Simulation summary

2H-silicon carbide in P63mc (initially wurtzite) was studied in GFN1-xTB (tight binding), where its energy difference ΔE with respect to the R3m phase equals 28.69 meV per atom.